First-principles data

[DFT-r2SCAN] PbSbO2I(100) surface in Cmcm, film thickness 11.5 Å: ionization potential = 6.28 eV
[DFT-HSE06] Ge4SSe3 in P2_1/m, isolated sheet, 2 layers thick: ionization potential = 5.11 eV
[DFT-PBEsol] yttrium lutetium scandium oxide Y2LuScO6 in P2_1/c, (010) facet, film thickness 5.5 Å: ionization potential = 5.61 eV
[DFT (LDA)] YHOS(010) surface in P2_1/m, film thickness 3.9 Å: ionization potential = 5.21 eV